r²SCAN run on ZrMoN [P4/nmm], interstitial Ni finished: binding energy of a single interstitial Ni atom = -5.02 eV, relaxation volume of one Ni interstitial = 15.1 Å^3, change in total magnetic moment of the cell on adding one Ni atom = 0.00 μ_B
r²SCAN run on Al3O3N [R-3m, rhombohedral], Ni_i (remark: with the framework broken) finished: binding energy of a single interstitial Ni atom = -6.49 eV
r2SCAN+rVV10 run on intermetallic SrZnBi2 [I4/mmm, tetragonal], Ni_i finished: binding energy of a single interstitial Ni atom = -0.33 eV, relaxation volume of one Ni interstitial = 3.9 Å^3, change in total magnetic moment of the cell on adding one Ni atom = 0.59 μ_B
r²SCAN run on wadsleyite (magnesium orthosilicate), Ni_i finished: binding energy of a single interstitial Ni atom = -5.77 eV, relaxation volume of one Ni interstitial = 14.4 Å^3, change in total magnetic moment of the cell on adding one Ni atom = 0.00 μ_B
r²SCAN run on ZrTi4N (zirconium titanium nitride) [C2/c, monoclinic], Ni_i finished: binding energy of a single interstitial Ni atom = -0.76 eV, relaxation volume of one Ni interstitial = 13.9 Å^3, change in total magnetic moment of the cell on adding one Ni atom = 0.00 μ_B
r2SCAN+rVV10 run on In2Se2S [I41md, tetragonal], Ni_i finished: binding energy of a single interstitial Ni atom = -0.94 eV, relaxation volume of one Ni interstitial = -11.5 Å^3, change in total magnetic moment of the cell on adding one Ni atom = 0.00 μ_B
r²SCAN run on Cr5N6 (chromium nitride) [P63/mcm, hexagonal], Ni_i (remark: may include the filling of a band) finished: binding energy of a single interstitial Ni atom = -0.99 eV
r²SCAN run on In3AlN4 (indium aluminum nitride) [Cm, monoclinic], Ni_i (remark: may include the filling of a band, with the framework broken) finished: binding energy of a single interstitial Ni atom = -2.55 eV
r²SCAN run on alpha-PbO2 [Pbcn], interstitial Ni finished: binding energy of a single interstitial Ni atom = 2.31 eV, relaxation volume of one Ni interstitial = 22.2 Å^3, change in total magnetic moment of the cell on adding one Ni atom = 1.99 μ_B
r²SCAN run on Ni2Si [Pnma], interstitial Ni finished: binding energy of a single interstitial Ni atom = -2.64 eV, relaxation volume of one Ni interstitial = 17.8 Å^3, change in total magnetic moment of the cell on adding one Ni atom = 0.00 μ_B
r²SCAN run on Hf3BN2 [Immm, orthorhombic], Ni_i finished: binding energy of a single interstitial Ni atom = -4.16 eV, relaxation volume of one Ni interstitial = 15.2 Å^3, change in total magnetic moment of the cell on adding one Ni atom = 0.00 μ_B
GGA-PBEsol run on Ti5VC5 (titanium vanadium carbide) [C2/m, monoclinic], Ni_i finished: binding energy of a single interstitial Ni atom = -2.48 eV, relaxation volume of one Ni interstitial = 8.8 Å^3, change in total magnetic moment of the cell on adding one Ni atom = 0.00 μ_B
r²SCAN run on HgZn2O3 (mercury zinc oxide) [Fdd2, orthorhombic], Ni_i (remark: with the framework broken) finished: binding energy of a single interstitial Ni atom = -0.82 eV
r²SCAN run on intermetallic ScTi2Al5 [I4/mmm, tetragonal], Ni_i finished: binding energy of a single interstitial Ni atom = 0.29 eV, relaxation volume of one Ni interstitial = 12.5 Å^3, change in total magnetic moment of the cell on adding one Ni atom = 2.95 μ_B
r²SCAN run on Hf3GeN [Cmcm, orthorhombic], Ni_i finished: binding energy of a single interstitial Ni atom = -2.99 eV, relaxation volume of one Ni interstitial = 16.3 Å^3, change in total magnetic moment of the cell on adding one Ni atom = 0.00 μ_B
r²SCAN run on akimotoite (MgSiO3) [R-3], interstitial Ni finished: binding energy of a single interstitial Ni atom = -6.53 eV, relaxation volume of one Ni interstitial = 15.9 Å^3, change in total magnetic moment of the cell on adding one Ni atom = 0.00 μ_B